Q: What does PBE0-D3(BJ) on r²SCAN+rVV10 geometries give for the reaction Si-C + HBr → Si-Br + H-C of one molecule with one Si-C bond in a-SiC:H with 42 at.% H (modeled as Si<sub>40</sub>C<sub>44</sub>H<sub>60</sub>) (at one 1.9 Å bond picked for a low transition state, with the attacked Si bonded to 4 C, and the leaving C to 4 Si at angles of 84°, 104° and 136° to the bond) (remark: the glass is a bond-switching model; the molecule is no longer intact at the start)?
A: The calculated gap of the cell at Γ (with the molecule beside it, before it reacts) is 4.49 eV.

Task: estimate the PBE0-D3(BJ) on r²SCAN+rVV10 geometries result for the reaction Si-C + CH3OH → Si-OCH3 + H-C of one molecule with one Si-C bond in CH<sub>2</sub>-bridged OSG (SiCOH) with CH<sub>2</sub> at 25% of the bridging sites (modeled as Si<sub>32</sub>C<sub>16</sub>O<sub>48</sub>H<sub>32</sub>) (at one 1.86 Å bond picked for a low transition state, with the attacked Si bonded to 3 O and 1 C, and the leaving C to 2 H and 2 Si at angles of 108°, 111° and 114° to the bond) (remark: the glass is a bond-switching model).
Answer: calculated gap of the cell at Γ (before the molecule comes) 7.01 eV, calculated gap of the cell at Γ (with the molecule beside it, before it reacts) 7.07 eV, calculated gap of the cell at Γ (at the transition state) 6.85 eV and calculated gap of the cell at Γ (in the product) 7.07 eV

Task: estimate the r²SCAN+rVV10 result for the reaction Si-Si + NH3 → Si-NH2 + H-Si of one molecule with one Si-Si bond in amorphous Si<sub>52</sub>N<sub>56</sub>H<sub>16</sub> (a model of Si-rich SiN:H at 13 at.% H concentration) (at one 2.34 Å bond picked as typical, with the attacked Si bonded to 3 N and 1 Si, and the leaving Si to 2 N and 2 Si at angles of 98°, 118° and 121° to the bond) (remark: the glass is a bond-switching model; leaves out any barrier to the bond's final parting).
Answer: calculated gap of the cell at Γ (at the transition state) 2.44 eV

Q: What does PBE0-D3(BJ) on r²SCAN+rVV10 geometries give for the reaction Mg-O + HF → Mg-F + H-O of one molecule with one Mg-O bond in amorphous CaMgSi<sub>2</sub>O<sub>6</sub> network (at one 2 Å bond picked for a low transition state, with the attacked Mg bonded to 5 O, and the leaving O to 1 Si, 2 Mg and 1 Ca at angles of 93°, 113° and 118° to the bond) (remark: a learned potential made the glass)?
A: The calculated gap of the cell at Γ (before the molecule comes) is 6.59 eV.

Q: What does PBE0-D3(BJ) on r²SCAN+rVV10 geometries give for the reaction Si-O + CH3OH → Si-OCH3 + H-O of one molecule with one Si-O bond in H-free amorphous silicon oxycarbide with 9 at.% C (Si<sub>42</sub>C<sub>10</sub>O<sub>64</sub> model) (at one 1.67 Å bond picked for a low transition state, with the attacked Si bonded to 4 O, and the leaving O to 2 Si at an angle of 158° to the bond) (remark: the glass is a bond-switching model)?
A: The calculated gap of the cell at Γ (before the molecule comes) is 6.71 eV, the calculated gap of the cell at Γ (with the molecule beside it, before it reacts) is 6.27 eV, the calculated gap of the cell at Γ (at the transition state) is 6.71 eV and the calculated gap of the cell at Γ (in the product) is 6.80 eV.

Task: estimate the PBE0-D3(BJ) on r²SCAN+rVV10 geometries result for the reaction Si-O + CH3OH → Si-OCH3 + H-O of one molecule with one Si-O bond in amorphous Si<sub>2</sub>N<sub>2</sub>O network (at one 1.63 Å bond picked for a low transition state and for a low product, with the attacked Si bonded to 3 O and 1 N, and the leaving O to 2 Si at an angle of 120° to the bond) (remark: a learned potential made the glass; the attacked bond doesn't fully break).
Answer: calculated gap of the cell at Γ (at the transition state) 6.02 eV and calculated gap of the cell at Γ (in the product) 6.02 eV

Task: estimate the PBE0-D3(BJ) on r²SCAN+rVV10 geometries result for the reaction W-O + HF → W-F + H-O of one molecule with one W-O bond in amorphous WO<sub>3</sub> network (at one 1.94 Å bond picked as typical, with the attacked W bonded to 6 O, and the leaving O to 2 W at an angle of 121° to the bond) (remark: a learned potential made the glass; its cells are open ones, with large voids).
Answer: calculated gap of the cell at Γ (before the molecule comes) 4.34 eV and calculated gap of the cell at Γ (with the molecule beside it, before it reacts) 4.32 eV

Task: estimate the PBE0-D3(BJ) on r²SCAN+rVV10 geometries result for the reaction Se-Se + HBr → Se-Br + H-Se of one molecule with one Se-Se bond in amorphous GeSe<sub>2</sub> network (at one 2.35 Å bond picked as typical, with the attacked Se bonded to 1 Se and 1 Ge, and the leaving Se to 1 Se and 1 Ge at an angle of 91° to the bond) (remark: a learned potential made the glass).
Answer: calculated gap of the cell at Γ (before the molecule comes) 2.03 eV, calculated gap of the cell at Γ (with the molecule beside it, before it reacts) 2.03 eV, calculated gap of the cell at Γ (at the transition state) 1.95 eV and calculated gap of the cell at Γ (in the product) 2.07 eV

Task: estimate the PBE0-D3(BJ) on r²SCAN+rVV10 geometries result for the reaction Si-N + HBr → Si-Br + H-N of one molecule with one Si-N bond in amorphous Hf<sub>2</sub>Si<sub>2</sub>O<sub>5</sub>N<sub>2</sub> network (at one 1.72 Å bond picked as typical, with the attacked Si bonded to 2 O and 2 N, and the leaving N to 3 Si at angles of 109° and 128° to the bond) (remark: a learned potential made the glass; the molecule splits at another bond first; the attacked bond doesn't fully break).
Answer: calculated gap of the cell at Γ (in the product) 5.03 eV

Q: What does PBE0-D3(BJ) on r²SCAN+rVV10 geometries give for the reaction Al-N + H2 → Al-H + H-N of one molecule with one Al-N bond in amorphous Al3O3N (at one 1.93 Å bond picked for a low product, with the attacked Al bonded to 2 O and 2 N, and the leaving N to 4 Al at angles of 100°, 107° and 107° to the bond) (remark: a learned potential made the glass)?
A: The calculated gap of the cell at Γ (before the molecule comes) is 5.61 eV, the calculated gap of the cell at Γ (with the molecule beside it, before it reacts) is 5.67 eV, the calculated gap of the cell at Γ (at the transition state) is 5.28 eV and the calculated gap of the cell at Γ (in the product) is 5.87 eV.

Q: What does PBE0-D3(BJ) on r²SCAN+rVV10 geometries give for the reaction Zr-O + HBr → Zr-Br + H-O of one molecule with one Zr-O bond in amorphous Zr<sub>2</sub>Al<sub>2</sub>O<sub>7</sub> network (at one 2.11 Å bond picked as typical, with the attacked Zr bonded to 7 O, and the leaving O to 1 Al and 2 Zr at angles of 107° and 115° to the bond) (remark: a learned potential made the glass; the molecule falls apart with no barrier; the attacked bond doesn't fully break)?
A: The calculated gap of the cell at Γ (in the product) is 5.62 eV.

Task: estimate the r²SCAN+rVV10 result for the reaction La-O + H2O → La-OH + H-O of one molecule with one La-O bond in amorphous La<sub>2</sub>O<sub>3</sub> network (at one 2.34 Å bond picked as typical, with the attacked La bonded to 7 O, and the leaving O to 4 La at angles of 96°, 102° and 102° to the bond) (remark: a learned potential made the glass; the attacked bond doesn't fully break).
Answer: calculated gap of the cell at Γ (at the transition state) 3.83 eV

Task: estimate the PBE0-D3(BJ) on r²SCAN+rVV10 geometries result for the reaction Al-N + CH3OH → Al-OCH3 + H-N of one molecule with one Al-N bond in amorphous AlN (at one 1.92 Å bond picked as typical, with the attacked Al bonded to 4 N, and the leaving N to 4 Al at angles of 102°, 106° and 124° to the bond) (remark: a learned potential made the glass; the molecule falls apart with no barrier; the attacked bond doesn't fully break).
Answer: calculated gap of the cell at Γ (in the product) 4.71 eV

Q: What does r²SCAN+rVV10 give for the reaction Si-O + HCl → Si-Cl + H-O of one molecule with one Si-O bond in densified non-crystalline SiO<sub>2</sub> (at one 1.64 Å bond picked for a low transition state, with the attacked Si bonded to 4 O, and the leaving O to 2 Si at an angle of 133° to the bond) (remark: the glass is a bond-switching model; a higher saddle may lie on the way)?
A: The calculated gap of the cell at Γ (at the transition state) is 5.20 eV.

Task: estimate the PBE0-D3(BJ) on r²SCAN+rVV10 geometries result for the reaction B-O + HCl → B-Cl + H-O of one molecule with one B-O bond in borosilicate glass with four B to 15 Si (modelled as Si30B8O72) (at one 1.37 Å bond picked as typical, with the attacked B bonded to 3 O, and the leaving O to 1 B and 1 Si at an angle of 131° to the bond) (remark: the glass is a bond-switching model; the highest of 2 saddles).
Answer: calculated gap of the cell at Γ (at the transition state) 7.08 eV

Task: estimate the PBE0-D3(BJ) on r²SCAN+rVV10 geometries result for the reaction In-O + CH3OH → In-OCH3 + H-O of one molecule with one In-O bond in amorphous In<sub>2</sub>O<sub>3</sub> network (at one 2.12 Å bond picked for a low product, with the attacked In bonded to 6 O, and the leaving O to 4 In at angles of 94°, 94° and 115° to the bond) (remark: a learned potential made the glass; the molecule splits at another bond first; the attacked bond doesn't fully break).
Answer: calculated gap of the cell at Γ (in the product) 2.93 eV